First-principles data

Q: What does r2SCAN give for CdAlNO (Pmc2_1)?
A: The hole mass (harmonic mean over directions) is 1.069 m_e.

Task: estimate the RPA@PBEsol result for MoCoFe2 (P4/mmm) (remark: doubtful: it includes the strain energy of another functional's geometry).
Answer: formation energy 0.13 eV per atom

Q: What does BEEF-vdW give for Hf3TaP4 (P3m1)?
A: The density of states within about 0.2 eV of the Fermi level is 0.329 states/eV per atom.

Task: estimate the MS1 result for ZrO2 (P4_2/nmc) (+2.25% [001]/[110] shear strain).
Answer: electron effective mass 0.84 electron masses

Q: What does evGW@r2SCAN give for Ag2LaSbTe3S (Pm) (constrained to the Na2LaSbTe3S lattice)?
A: The calculated band gap is 1.06 eV.

Q: What does HSE06 give for Cs2AuBi (Cmcm)?
A: The volume is 45.4 Å³ per atom.

Task: estimate the HSE06 result for AlO (Imm2).
Answer: calculated band gap 3.13 eV

Task: estimate the HSE06 result for CsNiO2 (Cmcm) (AFM, alternating (110) planes).
Answer: magnetic moment 0.00 μB per atom

Task: estimate the SevenNet-0 (machine-learned potential) result for tetragonal perovskite SrSnO3 ((001) biaxial strain, ε∥ = +3%, ε⊥ = 0).
Answer: energy relative to the unstrained cell 22.18 meV/atom and mean in-plane stress, positive in tension 8.121 GPa

Task: estimate the r2SCAN result for SnPTe3 (P-1).
Answer: calculated band gap 0.00 eV

Task: estimate the HSE06+D3 result for C6H5FN2 (P-1).
Answer: calculated band gap 4.67 eV

Q: What does optB88-vdW give for Ni5AgCu4Bi2 (Cm) (remark: doubtful: it includes the strain energy of another functional's geometry)?
A: The formation energy is 0.28 eV per atom.

Q: What does LDA give for C20H17N3O3 (P1) (at 4 GPa)?
A: The calculated band gap is 2.80 eV.

Q: What does PBEsol+SOC give for YPt2Zn3 (P6/mmm) (remark: doubtful)?
A: The density of states within about 0.2 eV of the Fermi level is 0.453 states/eV per atom.

Q: What does r2SCAN give for TiNi2Pt (P4/mmm) (+3% (001) biaxial strain)?
A: The strain normal to the (001) plane is -3.202 %.

Task: estimate the HSE06 result for Pb2Cd2HgSe5 (Cm).
Answer: mean distance from the Hg site to its 4 nearest neighbours 2.676 Å

Q: What does r2SCAN+D3(BJ) give for Ti2N2BrI (Pmm2)?
A: The lowest optical phonon at the zone centre (negative if imaginary) is 59.78 cm⁻¹.

Q: What does PBEsol give for Mn6FeGaO2 (Fm-3m) (remark: doubtful: the run may have ended in a false, metastable or unconverged electronic or spin state)?
A: The density is 7.145 g/cm³, the mean distance to the nearest neighbour is 2.079 Å, the lattice constant a is 7.679 Å and the mean distance from the O site to its 6 nearest neighbours is 1.920 Å.

Task: estimate the TASK result for ordered Hf0.5Ti0.5O2 (Pm) (constrained to the HfZrO4 lattice).
Answer: electron effective mass 2.49 electron masses

Q: What does HSE06 give for Nb2RuCu3 (P63/mmc)?
A: The volume is 14.1 Å³ per atom.

Task: estimate the SevenNet-0 (machine-learned potential) result for Ta3Nb4 (R3m) (remark: without LO-TO splitting).
Answer: highest zone-center phonon 139 cm⁻¹

Task: estimate the N12 result for TiIr (P4/mmm) (+3.6% shear strain between [001] and [100]).
Answer: calculated band gap 0.00 eV
In experiments on unstrained TiIr (phase not stated), the band gap is 0 eV (a metal, no gap).

Task: estimate the HSE06 result for weberite-type La3NbO7 (Pnma) (+2.4% (100) biaxial strain).
Answer: calculated smallest direct gap 4.535 eV and hole mass (harmonic mean over directions) 2.668 m_e

Q: What does r2SCAN give for Ta5Ga6 (Cmmm)?
A: The formation energy is -0.13 eV per atom.